First-principles data

ordered W$_{0.5}$Mo$_{0.5}$Te$_{2}$ (Cm), freestanding sheet, 1-layer slab | HSE06@PBE | ionization potential 4.89 eV
CuPt-ordered GaP$_{0.5}$As$_{0.5}$ (R3m), (11-20) face, slab thickness = 3.9 Å | PBE+D3(BJ) | ionization potential 5.37 eV
B1 ZnO, (110) face, slab thickness = 10.7 Å | r2SCAN+D3(BJ) | ionization potential 5.20 eV [expt.: ZnO (P63mc): ionisation energy = 7.3 eV (n-type, depends on adsorbed gases)]
PbSe (Cmcm), freestanding sheet, 2-layer slab | HSE06@PBE | ionization potential 4.78 eV
Bi2SSeTe (R3m), sheet, 3 layers | optB88-vdW (remark: doubtful) | ionization potential 4.74 eV
BiSbSeTe$_{2}$ (P2$_{1}$/m), freestanding sheet, 2-layer slab | PBE+D3(BJ) | ionization potential 4.91 eV
ordered Bi$_{2}$Te$_{1.5}$Se$_{1.5}$, neutral tellurium on the selenium site (3-fold site) in a sheet, simulation box of 20 atoms | PBE+D3(BJ) (remark: doubtful) | ionization potential 5.63 eV
ZrMgN$_{2}$ (R-3m), (11-20) face, slab thickness = 6.4 Å | DFT-PBE | ionization potential 3.99 eV